Computed values

M08-HX run on MgCd2O3 (No. 164), -1.5% biaxial strain parallel to (0001) finished: theoretical smallest direct gap = 5.392 eV
PET-OMat-S (machine-learned potential) run on MgRhSb (F-43m) finished: lowest optical phonon at the zone centre (negative if imaginary) = 161.9 cm⁻¹
r2SCAN run on ordered PtTa0.75Nb0.25 (No. 139), cell parameters taken from Pt4NbV3 finished: density of states within about 0.2 eV of the Fermi level = 0.458 states/eV per atom
PBEsol run on CaSF (C2/m), on the lattice of BaSF finished: lowest optical phonon at the zone centre (negative if imaginary) = -73.89 cm⁻¹
r2SCAN run on Ti2NbC (No. 12) finished: density of states within about 0.2 eV of the Fermi level = 0.824 states/eV per atom, mean Fermi velocity = 3.079 10⁵ m/s, Drude plasma energy (mean over directions) = 4.208 eV, resistivity times mean free path, ρλ (mean over directions) = 10.46 10⁻¹⁶ Ω m²
HSE06 run on Sr2Ir2GaGe (No. 99) finished: formation energy = -0.64 eV/atom
PBEsol run on LiZnPO4 (No. 82) finished: lowest optical phonon at the zone centre (negative if imaginary) = 165.6 cm⁻¹, mean electronic relative permittivity = 2.734, long-wavelength refractive index (mean over directions) = 1.654, birefringence (extraordinary less ordinary index) = 0.021
HSE06 run on Ba3NiO4 (No. 167), under uniaxial strain of +2.4% in the [11-20] direction finished: magnetic moment = 0.25 μB/atom
GFN1-xTB (tight binding) run on SnGeSi (Cm) finished: volume = 25.7 Å³/atom
PBEsol run on Ni4SiAs3 (No. 187) finished: density of states within about 0.2 eV of the Fermi level = 0.482 states/eV per atom, shear modulus (Hill average) = 57.30 GPa, Young's modulus (Hill average) = 153.8 GPa, elastic constant C11 = 220.0 GPa, elastic constant C12 = 145.7 GPa, elastic constant C13 = 120.0 GPa
PBEsol run on ZnZr3N (No. 47) finished: theoretical band gap = 0.00 eV
rMS-RPBEl run on NbNi2Sn (Fm-3m) finished: density of states within about 0.2 eV of the Fermi level = 0.522 states/eV per atom, mean Fermi velocity = 4.140 10⁵ m/s
PBEsol run on TiMo7 (No. 123), -2% biaxial strain parallel to (001) finished: density of states within about 0.2 eV of the Fermi level = 0.493 states/eV per atom, energy relative to the unstrained cell = 20.40 meV/atom, mean in-plane stress, positive in tension = -11.09 GPa
HSE06 run on La2MnO4 (No. 139), under 16 GPa finished: highest zone-centre vibration of the computed cell = 724.1 cm⁻¹, largest spin moment on one atom = 2.643 μB
r2SCAN run on Ba2OTe (No. 129) (remark: without LO-TO splitting) finished: highest zone-center phonon = 372 cm-1
HSE06 run on Cs3Ag2Br (No. 123), cell parameters taken from Cs3Ag2I finished: mean distance to the nearest neighbour = 3.951 Å, mean distance from the Br site to its 8 nearest neighbours = 3.901 Å
PBEsol run on LaPt2ZnSi2 (No. 164) finished: volume = 17.7 Å³/atom
SevenNet-0 (machine-learned potential) run on Sn2ClF5 (I4mm), on the lattice of Pb2ClF5 (remark: without LO-TO splitting) finished: highest zone-center phonon = 497 cm-1
optB86b-vdW run on ZnAlAsSe (No. 160) finished: theoretical band gap = 1.39 eV
WC run on LaSc3S4 (Pm-3m), +1.5% biaxial strain in the (001) plane finished: density of states within about 0.2 eV of the Fermi level = 0.585 states/eV per atom, energy relative to the unstrained cell = 6.753 meV/atom, mean in-plane stress, positive in tension = 3.573 GPa
PET-OMat-S (machine-learned potential) run on Pd8Te (No. 139), under uniaxial strain of +2% in the [001] direction (remark: without LO-TO splitting) finished: highest zone-center phonon = 179 cm-1
PET-OMat-S (machine-learned potential) run on LaY2Fe3Si6 (No. 12) finished: volume = 17.0 Å³/atom
r²SCAN+SOC run on V2NbSi2 (No. 127), cell parameters taken from Ti2NbSi2 finished: theoretical band gap = 0.00 eV
PBEsol run on ordered ZnS0.2Se0.8 (No. 119) finished: elastic constant C13 = 55.12 GPa, elastic constant C33 = 91.76 GPa, elastic constant C44 = 40.89 GPa, Poisson's ratio (Hill average) = 0.307, longitudinal speed of sound in a polycrystal = 4.560 km/s, transverse speed of sound in a polycrystal = 2.405 km/s